DFT results

Formula, System, Functional, Length of the newly formed Sn–Si bond in the product [Å], Length of the newly formed Sn–H bond in the product [Å]
2×1-reconstructed silicon (001) surface passivated with hydrogen, "reaction SnCl2(g) + H* → SnHCl2* (insertion in a surface bond) at a surface Si atom, cell area 2.36 nm²", r²SCAN+rVV10, 2.57, 1.71